| Crystal | Symmetry | Method | Remark | Energy relative to the composition-weighted average of MnPtNi$_4$ and FePtNi$_4$ in their Cmmm forms [meV/atom] |
|---|---|---|---|---|
| monoclinic MnFePt$_2$Ni$_8$ | C2/m | rev-vdW-DF2 | doubtful: it includes the strain energy of another functional's geometry | -0.644 |